Calculated properties

1. 2H-AlN, aluminum-site ruthenium (Ru(Al)), charge -1, spin 1, about C3v symmetry, nucleus: N with 3 Al at 1.82 to 1.85 Å and 1 Ru at 2.12 Å, 2.12 Å from the atom with the most spin, mean of 3 alike: r2SCAN on HSE06 geometries (remark: the ground state is unsure; in a test radical the isotropic part was over 25% off the all-electron value) ¹⁴N isotropic hyperfine coupling constant 5.38 MHz, dipolar hyperfine coupling T of ¹⁴N (A∥ = A_iso + 2T) -1.53 MHz
2. h-BN [P63/mmc], Mg on B's site, at the measured lattice, charge 0, spin 1/2, about C1 symmetry, nucleus: N with 3 B at 1.44 to 1.45 Å, 2.4 Å from the atom with the most spin, mean of 2 alike: DD-PBE0 on HSE06 geometries ¹⁴N isotropic hyperfine coupling constant 9.01 MHz, dipolar hyperfine coupling T of ¹⁴N (A∥ = A_iso + 2T) 2.50 MHz, local spin population from Voronoi analysis 0.039 electrons
3. wurtzite GaN, vacancy–beryllium complex (V(Ga)–Be(Ga)), charge -1, spin 3/2, about C1 symmetry, nucleus: N with 3 Ga at 1.92 to 1.93 Å, 3.62 Å from the atom with the most spin, mean of 2 alike: DD-PBE0 on HSE06 geometries ¹⁴N isotropic hyperfine coupling constant 10.9 MHz, dipolar hyperfine coupling T of ¹⁴N (A∥ = A_iso + 2T) 12.0 MHz, quadrupolar coupling constant CQ for nitrogen-14 3.72 MHz, local spin population from Voronoi analysis 0.783 electrons
4. beta-Si3N4 [P63/m], interstitial Rh, charge 0, spin 1/2, about C1 symmetry, nucleus: N with 3 Si at 1.75 to 1.76 Å and 1 Rh at 2.41 Å, 2.41 Å from the atom with the most spin: r2SCAN on HSE06 geometries (remark: in a test radical the isotropic part was over 25% off the all-electron value) ¹⁴N isotropic hyperfine coupling constant 19.6 MHz, dipolar hyperfine coupling T of ¹⁴N (A∥ = A_iso + 2T) 3.68 MHz
5. monoclinic HfO2 [P21/c], N on O's site next to Ta on Hf's site, charge -1, spin 1/2, on the O site with 4 Hf at a mean 2.20 Å, about C1 symmetry, nucleus: N with 3 Hf at 2.11 to 2.16 Å and 1 Ta at 2.12 Å, part of the defect, 2.12 Å from the atom with the most spin: HSE06 hybrid DFT ¹⁴N isotropic hyperfine coupling constant -2.02 MHz, dipolar hyperfine coupling T of ¹⁴N (A∥ = A_iso + 2T) 1.29 MHz, quadrupolar coupling constant CQ for nitrogen-14 -0.72 MHz, EFG asymmetry parameter η 0.73, local spin population from Voronoi analysis 0.027 electrons, l = 0 projected spin population in the atom's PAW sphere -0.001 electrons